Calculations on the initial uptake of MoF6 after the inhibitor butanethiol (100 Pa; a full layer wherever it stays) on clean TiN(100) versus NH₂/NH-terminated amorphous Si₃N₄ (4.3 and 4.3 nm⁻², respectively) (precursor at 10 Pa) with transition-state theory on rev-vdW-DF2//r2SCAN+rVV10 (no better than guessing on published processes) (remark: this method missed its lab check on sticking probabilities; first steps on ideal surfaces, not a film's selectivity; one patch of a glass that a learned potential made; the slab has a lower form; this approach missed its lab check on selectivity; uptake on TiN(100) is rough) yield a log10 of the uptake rate ratio, TiN(100) versus Si₃N₄, 250 °C of -14.7.